First-principles data

DFT-HSE06 run on sapphire (Al2O3), platinum at an interstitial site, charge +1, spin 1/2, about C1 symmetry, nucleus: O with 4 Al at 1.91 to 2.03 Å and 1 Pt at 2.31 Å, 2.31 Å from the atom with the most spin finished: ¹⁷O principal hyperfine coupling constant (smallest in magnitude) = -46.8 MHz, principal component of A(¹⁷O) with the second-largest magnitude = -47.0 MHz, ¹⁷O A-tensor eigenvalue of largest magnitude = -88.8 MHz, A_iso^core(¹⁷O) = 10.8 MHz
DFT-HSE06 run on monoclinic HfO2, silicon at the hafnium position adjacent to copper at an interstitial site, charge +2, spin 1/2, about C1 symmetry, nucleus: O with 1 Cu at 1.92 Å and 3 Hf at 2.13 to 2.17 Å, 1.92 Å from the atom with the most spin finished: ¹⁷O principal hyperfine coupling constant (smallest in magnitude) = -13.9 MHz, principal component of A(¹⁷O) with the second-largest magnitude = -14.1 MHz, ¹⁷O A-tensor eigenvalue of largest magnitude = -54.4 MHz, A_iso^core(¹⁷O) = 10.4 MHz
DFT-HSE06 run on monoclinic Ga2O3, aluminum at the gallium position adjacent to iron at the gallium position, charge +1, spin 2, on the Ga site with 6 O at a mean 2.00 Å and the Ga site with 6 O at a mean 2.00 Å, about C1 symmetry, nucleus: O with 1 Fe at 1.86 Å, 1 Ga at 1.90 Å and 1 Al at 1.99 Å, 1.86 Å from the atom with the most spin (remark: the ground state is unsure) finished: ¹⁷O principal hyperfine coupling constant (smallest in magnitude) = -0.84 MHz, principal component of A(¹⁷O) with the second-largest magnitude = -8.41 MHz, ¹⁷O A-tensor eigenvalue of largest magnitude = -13.8 MHz, A_iso^core(¹⁷O) = 1.40 MHz